First-principles data

| Formula | Space group | Method | Occupation n_2p per N atom | Mean energy of the filled nitrogen 2p states measured from the Fermi level [eV] |
|---|---|---|---|---|
| Ti4GeN3 | P63/mmc | DFT-r2SCAN | 4.2 | -5.72 |